Ca2RhGa6 (space group C2/m)
functional: DFT (r2SCAN)
L* value: 83
a* coordinate in CIELAB color space: 0.00
yellowness (b*): 3
C*: 3

Al$_2$MnMo (space group P4mm, tetragonal)
functional: DFT (r2SCAN)
L* value: 80
a* coordinate in CIELAB color space: 0.00
yellowness (b*): -1
C*: 1

Nb2SiTe4 (space group P2/m)
functional: r2SCAN+rVV10
L* value: 70
a* coordinate in CIELAB color space: 1
yellowness (b*): 2
C*: 2

RhTi$_6$Te$_2$ (space group P$\bar{6}$2m, hexagonal)
functional: DFT (r2SCAN)
L* value: 78
a* coordinate in CIELAB color space: 5
yellowness (b*): 2
C*: 5

Al$_6$NbTa (space group P4/mmm, tetragonal)
functional: DFT (r2SCAN)
L* value: 78
a* coordinate in CIELAB color space: 2
yellowness (b*): -2
C*: 3

RhO2 (space group Pa-3)
functional: DFT (r2SCAN)
L* value: 59
a* coordinate in CIELAB color space: 0.00
yellowness (b*): -4
C*: 4

CaRhAs (space group I4/mmm)
functional: DFT (r2SCAN)
L* value: 72
a* coordinate in CIELAB color space: -5
yellowness (b*): 1
C*: 5

Nb$_2$PTe$_2$ (space group R$\bar{3}$m, rhombohedral)
functional: r2SCAN+rVV10
L* value: 76
a* coordinate in CIELAB color space: -4
yellowness (b*): 5
C*: 7

HfTi3N2 (space group C2/m)
functional: DFT (r2SCAN)
L* value: 76
a* coordinate in CIELAB color space: -1
yellowness (b*): 1
C*: 1

Ag$_2$Cu$_9$Ca (space group R$\bar{3}$m, rhombohedral)
functional: DFT (r2SCAN)
L* value: 84
a* coordinate in CIELAB color space: 2
yellowness (b*): 5
C*: 5

Au$_3$Cu$_4$Ge (space group P4/mmm, tetragonal)
functional: DFT (r2SCAN)
L* value: 86
a* coordinate in CIELAB color space: 3
yellowness (b*): 9
C*: 10

InHg$_6$Na (space group Cmmm, orthorhombic)
functional: DFT (r2SCAN)
L* value: 83
a* coordinate in CIELAB color space: 0.00
yellowness (b*): -7
C*: 7

Al$_2$GaPtBa$_2$ (space group P4mm, tetragonal)
functional: DFT (r2SCAN)
L* value: 80
a* coordinate in CIELAB color space: 2
yellowness (b*): 4
C*: 4

Cu$_2$NiCo (space group R3m, rhombohedral)
functional: DFT (r2SCAN)
L* value: 85
a* coordinate in CIELAB color space: 1
yellowness (b*): 4
C*: 5

MoTaSi (space group P$\bar{6}$2m, hexagonal)
functional: DFT (r2SCAN)
L* value: 80
a* coordinate in CIELAB color space: -3
yellowness (b*): 3
C*: 4

SnPtSb (space group P2$_1$/c, monoclinic)
functional: DFT (r2SCAN)
L* value: 77
a* coordinate in CIELAB color space: -1
yellowness (b*): -5
C*: 5

Sr2Ir2Ge2B (space group C2/m)
functional: DFT (r2SCAN)
L* value: 68
a* coordinate in CIELAB color space: 1
yellowness (b*): 0.00
C*: 1

SrCaCu2Zn2 (space group P-3m1)
functional: DFT (r2SCAN)
L* value: 86
a* coordinate in CIELAB color space: 0.00
yellowness (b*): 0.00
C*: 0.00

RhLa$_6$Se$_3$S$_2$ (space group C2/m, monoclinic)
functional: r2SCAN+rVV10
L* value: 54
a* coordinate in CIELAB color space: 8
yellowness (b*): -12
C*: 14

Ru$_2$NiScC (space group P4/mmm, tetragonal)
functional: DFT (r2SCAN)
L* value: 76
a* coordinate in CIELAB color space: 2
yellowness (b*): 1
C*: 2

Ni$_4$CaSi$_6$ (space group I$\bar{4}$2m, tetragonal)
functional: DFT (r2SCAN)
L* value: 76
a* coordinate in CIELAB color space: -6
yellowness (b*): -5
C*: 8

SnRhCu$_2$ (space group P4/mmm, tetragonal)
functional: DFT (r2SCAN)
L* value: 75
a* coordinate in CIELAB color space: 6
yellowness (b*): -3
C*: 7

epsilon-InNi
functional: DFT (r2SCAN)
L* value: 79
a* coordinate in CIELAB color space: 1
yellowness (b*): 10
C*: 10

ZrY$_2$CaAs$_4$ (space group P2/m, monoclinic)
functional: DFT (r2SCAN)
L* value: 70
a* coordinate in CIELAB color space: -2
yellowness (b*): 6
C*: 6